DFT results

PET-OMAD-S (machine-learned potential) run on HfZr2TiSi4 [Pm], -3% biaxial strain in the (001) plane finished: energy relative to the unstrained cell = 29.82 meV/atom, mean in-plane stress, positive in tension = -10.12 GPa